Simulation summary

Q: What does LDA on r2SCAN+rVV10 geometries give for the 180° domain wall on (010) in polar orthorhombic (Pca21) ZrO2 (with the tetragonal pattern kept and the polar layers in register, at +1% biaxial strain across the polar axis) (remark: not checked against measurements; may be far too low, as this method favours a form midway through the step)?
A: The Em of the whole wall for one step, with O retained in its cation tetrahedron is 9.8 mJ/m².

Task: estimate the LDA on r2SCAN+rVV10 geometries result for the 180° DW on (010) in o-HfO₂ (Pca21) (ε_biaxial = -2% in the plane perpendicular to the polar axis, tetragonal pattern preserved, polar layers in register) (remark: not checked against measurements; may be far too low, as this method favours a form midway through the step).
Answer: Em of the whole wall for one step, with O retained in its cation tetrahedron 22.4 mJ/m²